[HISS] Co8Au [I4/mmm], (001) surface, 7.1 Å film (remark: doubtful: the cells may be in different spin or electronic states, so their differences needn't come from the stated change): net magnetic moment μ = 1.70 Bohr magnetons per atom
[DFT-r2SCAN] (11-20)-oriented Cu2CaSi surface [R-3m], film thickness 6.1 Å: specific surface energy = 1.25 J/m²
[r2SCAN+SOC] Pd5Au4Bi [P4/mmm], (110) surface, 4.7 Å film: D(E) averaged from about 0.2 eV below to about 0.2 eV above E_F = 0.642 states/eV per atom
[r2SCAN+SOC] (110)-oriented W4VTa surface [P4/mmm], film thickness 6.7 Å (remark: doubtful: it includes the strain energy of another functional's geometry): specific surface energy = 3.42 J/m²
[MACE-MPA-0 (machine-learned potential)] Ti3Hf2C2N3 [R-3m], neutral C vacancy, 40-atom cell, from the pure elements: ΔE_f = 1.36 eV
[optPBE-vdW] In4La3Ge [I4/mcm], V_Ge^0, 32-atom supercell, referenced to the pure elements (remark: doubtful: it includes the strain energy of another functional's geometry): ΔE_f = 1.37 eV
[DFT-HSE06] Sn2Si9C [P3m1]: D(E) averaged from about 0.4 eV below to about 0.4 eV above E_F = 0.132 states/eV per atom
[SOGGA] La2AgZn3Ga4 [P-4m2], neutral Zn vacancy (4-fold site), 30-atom cell: D(E) averaged from about 0.4 eV below to about 0.4 eV above E_F = 0.470 states/eV per atom